DFT results

In3AlGa2Sb6 (space group P31m) / PBEsol0 (remark: doubtful: it includes the strain energy of another functional's geometry) / mixing energy relative to InGaSb2 and InAlSb2 in the P3m1 structure: -0.285 meV/atom